Calculated properties

| formula | symmetry | theory | mean spin polarisation of the phonon-limited current [%] | max. current spin polarization P_max over all directions (e–ph scattering only) [%] | unsigned mean current spin polarisation with phonon scattering alone [%] | intrinsic (phonon-limited) resistivity along the easy transport direction at 300 K [μΩ-cm] |
|---|---|---|---|---|---|---|
| Cu2Sb-type MnAlGe | P4/nmm | PBEsol | 90 | 94 | 90 | 39.12 |
| FePd₈ | I4/mmm | PBEsol | 64 | 64 | 64 | 5.65 |
| L10 iron palladium | - | PBEsol | 88 | 90 | 88 | 2.28 |
| Co3Pt8 | C2/m | PBEsol | 52 | 61 | 52 | 11.80 |
| YFeCo | Imma | PBEsol | 63 | 74 | 63 | 24.24 |
| Fe₃Co₂ | I4/mmm | PBEsol | 91 | 92 | 91 | 2.34 |
| CoIr | P-6m2 | PBEsol | -8 | 15 | 8 | 13.95 |
| LuMn₃B₂ | P6/mmm | PBEsol | 7 | 45 | 7 | 18.82 |
| LuFe₄B | P6/mmm | PBEsol | 66 | 80 | 66 | 27.45 |
| cubic Laves phase ScFe₂ | - | PBEsol | -37 | 37 | 37 | 20.80 |
| Fe5Co | Cmmm | PBEsol | 41 | 46 | 41 | 7.53 |
| Fe₇Ni | Im3̄m | PBEsol | 82 | 82 | 82 | 8.55 |
| Fe6Si2B | P-62m | PBEsol | 86 | 88 | 86 | 18.68 |
| Fe₃CoGa | Cm | PBEsol | 92 | 95 | 92 | 11.41 |
| TiNiSi-type MnCoSi | - | PBEsol | 72 | 84 | 72 | 45.88 |
| Y2Fe12Co5 | R-3m | PBEsol | 88 | 90 | 88 | 81.71 |
| VW2MnB4 | Pmm2 | PBEsol | -19 | 56 | 19 | 14.71 |
| MnCoP | Pnma | PBEsol | 24 | 31 | 24 | 43.05 |
| Fe₆BP | C2 | PBEsol | 79 | 82 | 79 | 65.17 |
| Fe₅Ir₇ | Cmmm | PBEsol | -7 | 15 | 7 | 24.64 |
| Fe3Pd5 | Cmmm | PBEsol | 93 | 95 | 93 | 2.70 |
| Fe₆AlGe | P4/mmm | PBEsol | 40 | 40 | 40 | 17.64 |
| PuNi3-type ThFe₃ | R3̄m | PBEsol | 54 | 76 | 54 | 70.00 |
| MnPd₃Ge₂ | Pnma | PBEsol | 76 | 89 | 76 | 26.55 |